Relaxed structures from a DFT study of Br at the Σ5 (310)[001] symmetric tilt grain boundary in bcc Mo

They can include metastable forms and reference structures, such as a clean host or a free molecule. Learned potentials proposed many of the starting structures, and made any amorphous part.

A slab (BrMo129), relaxed in r2SCAN with the first 15 atoms held:
130
Lattice="7.8769 4.9818 0 -7.8769 4.9818 0 0 0 37.72" pbc="T T F"
Mo -1.161 1.522 17.173
Mo 1.989 1.522 17.173
Mo -2.737 6.504 17.173
Mo 0.414 6.504 17.173
Mo 3.565 6.504 17.173
Mo -4.721 4.457 18.357
Mo -1.57 4.457 18.357
Mo 1.581 4.457 18.357
Mo 4.732 4.457 18.357
Mo 0.005 9.439 18.357
Mo -1.973 1.498 19.564
Mo 1.178 1.498 19.564
Mo -3.548 6.48 19.564
Mo -0.397 6.48 19.564
Mo 2.754 6.48 19.564
Mo -2.823 3.408 6.493
Mo 0.328 3.408 6.493
Mo 3.478 3.408 6.493
Mo -1.248 8.39 6.493
Mo 1.903 8.39 6.493
Mo -1.251 1.572 7.282
Mo 1.9 1.572 7.282
Mo -2.826 6.554 7.282
Mo 0.324 6.554 7.282
Mo 3.475 6.554 7.282
Mo -4.403 4.506 8.246
Mo -1.252 4.506 8.246
Mo 1.899 4.506 8.246
Mo 5.049 4.506 8.246
Mo 0.323 9.488 8.246
Mo -2.825 2.499 9.29
Mo 0.326 2.499 9.29
Mo 3.477 2.499 9.29
Mo -1.249 7.481 9.29
Mo 1.901 7.481 9.29
Mo -5.977 5.487 10.257
Mo -2.826 5.487 10.257
Mo 0.325 5.487 10.257
Mo 3.476 5.487 10.256
Mo 6.626 5.487 10.257
Mo -4.399 3.505 11.271
Mo -1.248 3.505 11.27
Mo 1.903 3.505 11.27
Mo 5.053 3.505 11.271
Mo 0.327 8.487 11.27
Mo 0.321 1.515 12.265
Mo -4.405 6.497 12.264
Mo -1.255 6.497 12.265
Mo 1.896 6.497 12.265
Mo 5.047 6.497 12.265
Mo -5.981 4.506 13.257
Mo -2.83 4.506 13.258
Mo 0.321 4.506 13.257
Mo 3.471 4.506 13.257
Mo 6.622 4.506 13.257
Mo -1.252 2.52 14.249
Mo 1.898 2.52 14.249
Mo -2.828 7.502 14.249
Mo 0.323 7.502 14.249
Mo 3.474 7.502 14.249
Mo 0.328 0.511 15.247
Mo -4.398 5.493 15.246
Mo -1.247 5.493 15.247
Mo 1.904 5.493 15.247
Mo 5.055 5.493 15.247
Mo 0.31 3.519 16.249
Mo 3.461 3.519 16.248
Mo -1.265 8.502 16.25
Mo 1.886 8.502 16.249
Mo -2.841 3.52 16.25
Mo -3.455 3.494 20.47
Mo -0.305 3.494 20.471
Mo 2.846 3.494 20.469
Mo -1.881 8.475 20.465
Mo 1.269 8.476 20.469
Mo -0.318 0.48 21.475
Mo -5.044 5.464 21.476
Mo -1.894 5.463 21.473
Mo 1.255 5.462 21.476
Mo 4.406 5.462 21.475
Mo -1.888 2.495 22.486
Mo 1.26 2.494 22.481
Mo -3.465 7.476 22.487
Mo -0.312 7.475 22.486
Mo 2.839 7.475 22.48
Mo -6.613 4.481 23.462
Mo -3.463 4.478 23.466
Mo -0.31 4.476 23.467
Mo 2.842 4.48 23.463
Mo 5.992 4.476 23.459
Mo -0.31 1.482 24.453
Mo -5.036 6.474 24.465
Mo -1.884 6.471 24.457
Mo 1.264 6.474 24.466
Mo 4.417 6.466 24.455
Mo -5.039 3.487 25.452
Mo -1.889 3.489 25.478
Mo 1.255 3.487 25.458
Mo 4.414 3.487 25.467
Mo -0.318 8.465 25.467
Mo -3.462 5.472 26.45
Mo -6.617 5.477 26.461
Mo -0.324 5.47 26.457
Mo 2.83 5.473 26.456
Mo 5.986 5.474 26.45
Mo -3.465 2.48 27.429
Mo -0.315 2.483 27.432
Mo 2.841 2.471 27.463
Mo -1.892 7.444 27.468
Mo 1.258 7.45 27.465
Mo -5.023 4.462 28.424
Mo 1.251 4.454 28.442
Mo 4.415 4.482 28.429
Mo -0.315 9.452 28.43
Mo -1.878 4.476 28.5
Mo -3.476 6.479 29.447
Mo -1.88 1.482 29.491
Mo 1.264 1.501 29.492
Mo -0.275 6.472 29.456
Mo 2.872 6.517 29.458
Mo -3.54 3.538 30.336
Mo -0.293 3.474 30.387
Mo 2.859 3.577 30.388
Mo -1.891 8.522 30.432
Mo 1.241 8.512 30.418
Mo -5.057 5.45 31.203
Mo 1.244 5.445 31.246
Mo 4.433 5.402 31.224
Mo -0.35 0.331 31.256
Br -0.284 4.208 32.938
